Calculated properties

## amorphous Si3N4 with 4.3 NH2 and 4.3 NH per nm², reaction N-H* + MoOF4 → N-MoOF3* + HF at a full inhibitor layer of acetylacetone (enol) (bound by Hacac + NH2* → C5H7O2* + NH3; 3.4 per nm²), 1.16 nm² cell, gas at 10 Pa
transition-state theory on rev-vdW-DF2//r²SCAN+rVV10 results
remark: not checked against measurements; from a constrained structure, not a true saddle; its edge-sharing tetrahedra may be unusually reactive; one patch of a glass that a learned potential made; the slab has a lower form; with estimated vibrations
Arrhenius activation energy of the reaction from the adsorbed state (400 °C): 1.95 eV
log10 of the rate constant of the reaction from the adsorbed state in s⁻¹ (400 °C): -1.4
log10 of the reverse rate constant in s⁻¹ (400 °C): 11.3
log10 of the reaction probability per collision (400 °C): -9.7

## amorphous SiO2 with 4.1 OH per nm², reaction O-H* + MoCl5 → O-MoCl4* + HCl at a full inhibitor layer of 2,2,6,6-tetramethyl-3,5-heptanedione (enol) (bound by Hthd + OH* → C11H19O2* + H2O; 1.4 per nm²), less one molecule per cell,, 1.45 nm² cell, gas at 10 Pa
transition-state theory on HSE06-D3(BJ)//r²SCAN+rVV10 results
remark: not checked against measurements; from a constrained structure, not a true saddle; one patch of a glass that a learned potential made; the products lie above the transition state; the slab has a lower form; with estimated vibrations
Arrhenius activation energy of the reaction from the adsorbed state (400 °C): 0.56 eV
log10 of the rate constant of the reaction from the adsorbed state in s⁻¹ (400 °C): 9.0
log10 of the reaction probability per collision (400 °C): -0.1